Simulation summary

scalar-relativistic r²SCAN predicts that a single gas-phase pair of neutral Si and Ge atoms (state: lowest found, ratio: interaction energy / unscreened nuclear repulsion energy) (remark: not checked against measurements) has a φ(r = 1.8 Å) of -0.000279 and a φ(r = 2 Å) of -0.000845.

scalar-relativistic r²SCAN gives a single gas-phase pair of neutral O and Ga atoms (state: lowest found, ratio: interaction energy / unscreened nuclear repulsion energy) (remark: not checked against measurements) a φ(r = 0.9 Å) of 0.0139, a φ(r = 1 Å) of 0.00860, a φ(r = 1.1 Å) of 0.00475, a φ(r = 1.2 Å) of 0.00207, a φ(r = 1.3 Å) of 0.000281 and a φ(r = 1.4 Å) of -0.000867.

scalar-relativistic r²SCAN gives a single gas-phase pair of neutral Cs and Os atoms (state: lowest found, ratio: interaction energy / unscreened nuclear repulsion energy) (remark: not checked against measurements; lacks spin-orbit coupling, which matters here) a φ(r = 2 Å) of 7.63e-05, a φ(r = 2.2 Å) of 1.12e-05, a φ(r = 2.4 Å) of -3.2e-05 and a φ(r = 2.6 Å) of -5.89e-05.

scalar-relativistic r²SCAN gives a single gas-phase pair of neutral Se and Lu atoms (state: lowest found, ratio: interaction energy / unscreened nuclear repulsion energy) (remark: not checked against measurements) a φ(r = 1.4 Å) of 0.00130, a φ(r = 1.5 Å) of 0.000866, a φ(r = 1.6 Å) of 0.000536, a φ(r = 1.8 Å) of 8.97e-05, a φ(r = 2 Å) of -0.000162 and a φ(r = 2.2 Å) of -0.000291.

scalar-relativistic r²SCAN gives a single gas-phase pair of neutral Ga and Bi atoms (state: lowest found, ratio: interaction energy / unscreened nuclear repulsion energy) (remark: not checked against measurements; lacks spin-orbit coupling, which matters here) a φ(r = 1.1 Å) of 0.00398, a φ(r = 1.2 Å) of 0.00274, a φ(r = 1.3 Å) of 0.00189, a φ(r = 1.4 Å) of 0.00131, a φ(r = 1.5 Å) of 0.000893 and a φ(r = 1.6 Å) of 0.000600.

scalar-relativistic r²SCAN gives a single gas-phase pair of neutral C and Zr atoms (state: lowest found, ratio: interaction energy / unscreened nuclear repulsion energy) (remark: not checked against measurements) a φ(r = 0.4 Å) of 0.113, a φ(r = 0.45 Å) of 0.0924, a φ(r = 0.5 Å) of 0.0762 and a φ(r = 0.6 Å) of 0.0532.

scalar-relativistic r²SCAN gives a single gas-phase pair of neutral Ar and Tc atoms (state: lowest found, ratio: interaction energy / unscreened nuclear repulsion energy) (remark: not checked against measurements) a φ(r = 0.25 Å) of 0.186, a φ(r = 0.3 Å) of 0.148, a φ(r = 0.35 Å) of 0.120, a φ(r = 0.4 Å) of 0.0954, a φ(r = 0.45 Å) of 0.0767 and a φ(r = 0.5 Å) of 0.0628.

scalar-relativistic r²SCAN predicts that a single gas-phase pair of neutral Be and Tc atoms (state: lowest found, ratio: interaction energy / unscreened nuclear repulsion energy) (remark: not checked against measurements; r2SCAN's free Tc atom has a configuration that isn't the lowest in CCSD(T)) has a φ(r = 0.7 Å) of 0.0376, a φ(r = 0.8 Å) of 0.0261, a φ(r = 0.9 Å) of 0.0177, a φ(r = 1 Å) of 0.0120, a φ(r = 1.1 Å) of 0.00809 and a φ(r = 1.2 Å) of 0.00528.

scalar-relativistic r²SCAN gives an isolated pair of neutral Ta and Bi atoms (lowest electronic state found, the interaction energy over the bare nuclei's repulsion) (remark: not checked against measurements; lacks spin-orbit coupling, which matters here) a φ(r = 2 Å) of 6.39e-05, a φ(r = 2.2 Å) of -2.61e-05 and a φ(r = 2.4 Å) of -6.59e-05.

scalar-relativistic r²SCAN predicts that a single gas-phase pair of neutral Ti and Ge atoms (state: lowest found, ratio: interaction energy / unscreened nuclear repulsion energy) (remark: not checked against measurements) has a φ(r = 0.6 Å) of 0.0390, a φ(r = 0.7 Å) of 0.0270 and a φ(r = 0.8 Å) of 0.0195.

scalar-relativistic r²SCAN predicts that an isolated pair of neutral Cr and Zn atoms (lowest electronic state found, the interaction energy over the bare nuclei's repulsion) (remark: not checked against measurements) has a φ(r = 0.25 Å) of 0.188, a φ(r = 0.3 Å) of 0.146, a φ(r = 0.35 Å) of 0.116, a φ(r = 0.4 Å) of 0.0942, a φ(r = 0.45 Å) of 0.0733 and a φ(r = 0.5 Å) of 0.0572.

scalar-relativistic r²SCAN predicts that an isolated pair of neutral Zr and Re atoms (lowest electronic state found, the interaction energy over the bare nuclei's repulsion) (remark: not checked against measurements) has a φ(r = 0.8 Å) of 0.0113, a φ(r = 0.9 Å) of 0.00761 and a φ(r = 1 Å) of 0.00506.

scalar-relativistic r²SCAN predicts that a single gas-phase pair of neutral He and Ir atoms (state: lowest found, ratio: interaction energy / unscreened nuclear repulsion energy) (remark: not checked against measurements) has a φ(r = 0.1 Å) of 0.425, a φ(r = 0.125 Å) of 0.363, a φ(r = 0.15 Å) of 0.310, a φ(r = 0.2 Å) of 0.229, a φ(r = 0.25 Å) of 0.174 and a φ(r = 0.3 Å) of 0.137.

scalar-relativistic r²SCAN gives a single gas-phase pair of neutral Mn and La atoms (state: lowest found, ratio: interaction energy / unscreened nuclear repulsion energy) (remark: not checked against measurements; r2SCAN's free La atom has a configuration that isn't the lowest in CCSD(T)) a φ(r = 1 Å) of 0.00664, a φ(r = 1.1 Å) of 0.00438, a φ(r = 1.2 Å) of 0.00287, a φ(r = 1.3 Å) of 0.00185, a φ(r = 1.4 Å) of 0.00114 and a φ(r = 1.5 Å) of 0.000665.

scalar-relativistic r²SCAN gives a single gas-phase pair of neutral Na and Cd atoms (state: lowest found, ratio: interaction energy / unscreened nuclear repulsion energy) (remark: not checked against measurements) a φ(r = 3 Å) of -5.97e-05.

scalar-relativistic r²SCAN predicts that an isolated pair of neutral He and Hg atoms (lowest electronic state found, the interaction energy over the bare nuclei's repulsion) (remark: not checked against measurements) has a φ(r = 0.35 Å) of 0.112, a φ(r = 0.4 Å) of 0.0905, a φ(r = 0.45 Å) of 0.0735, a φ(r = 0.5 Å) of 0.0600, a φ(r = 0.6 Å) of 0.0411 and a φ(r = 0.7 Å) of 0.0289.

scalar-relativistic r²SCAN gives a single gas-phase pair of neutral Cu and Ru atoms (state: lowest found, ratio: interaction energy / unscreened nuclear repulsion energy) (remark: not checked against measurements) a φ(r = 0.7 Å) of 0.0216, a φ(r = 0.8 Å) of 0.0143, a φ(r = 0.9 Å) of 0.00966, a φ(r = 1 Å) of 0.00661, a φ(r = 1.1 Å) of 0.00449 and a φ(r = 1.2 Å) of 0.00302.

scalar-relativistic r²SCAN gives a single gas-phase pair of neutral Rb and Pt atoms (state: lowest found, ratio: interaction energy / unscreened nuclear repulsion energy) (remark: not checked against measurements) a φ(r = 0.8 Å) of 0.0120, a φ(r = 0.9 Å) of 0.00827 and a φ(r = 1 Å) of 0.00565.

scalar-relativistic r²SCAN predicts that a single gas-phase pair of neutral Mo and Ru atoms (state: lowest found, ratio: interaction energy / unscreened nuclear repulsion energy) (remark: not checked against measurements) has a φ(r = 0.3 Å) of 0.123, a φ(r = 0.35 Å) of 0.0982, a φ(r = 0.4 Å) of 0.0787, a φ(r = 0.45 Å) of 0.0622, a φ(r = 0.5 Å) of 0.0501 and a φ(r = 0.6 Å) of 0.0341.

scalar-relativistic r²SCAN gives an isolated pair of neutral Si and Hf atoms (lowest electronic state found, the interaction energy over the bare nuclei's repulsion) (remark: not checked against measurements) a φ(r = 0.25 Å) of 0.163, a φ(r = 0.3 Å) of 0.124, a φ(r = 0.35 Å) of 0.0965, a φ(r = 0.4 Å) of 0.0767, a φ(r = 0.45 Å) of 0.0615 and a φ(r = 0.5 Å) of 0.0494.

scalar-relativistic r²SCAN gives a single gas-phase pair of neutral Hf and Bi atoms (state: lowest found, ratio: interaction energy / unscreened nuclear repulsion energy) (remark: not checked against measurements) a φ(r = 1 Å) of 0.00403 and a φ(r = 1.1 Å) of 0.00287.

scalar-relativistic r²SCAN predicts that a single gas-phase pair of neutral Ni and Mo atoms (state: lowest found, ratio: interaction energy / unscreened nuclear repulsion energy) (remark: not checked against measurements) has a φ(r = 2 Å) of -0.000122 and a φ(r = 2.2 Å) of -0.000179.

scalar-relativistic r²SCAN gives an isolated pair of neutral Ti and Cd atoms (lowest electronic state found, the interaction energy over the bare nuclei's repulsion) (remark: not checked against measurements; r2SCAN's free Ti atom has a configuration that isn't the lowest in CCSD(T)) a φ(r = 1 Å) of 0.00909, a φ(r = 1.1 Å) of 0.00661, a φ(r = 1.2 Å) of 0.00484, a φ(r = 1.3 Å) of 0.00355, a φ(r = 1.4 Å) of 0.00262 and a φ(r = 1.5 Å) of 0.00192.

scalar-relativistic r²SCAN gives a single gas-phase pair of neutral Kr and Os atoms (state: lowest found, ratio: interaction energy / unscreened nuclear repulsion energy) (remark: not checked against measurements) a φ(r = 0.35 Å) of 0.0827, a φ(r = 0.4 Å) of 0.0649, a φ(r = 0.45 Å) of 0.0515, a φ(r = 0.5 Å) of 0.0408, a φ(r = 0.6 Å) of 0.0257 and a φ(r = 0.7 Å) of 0.0170.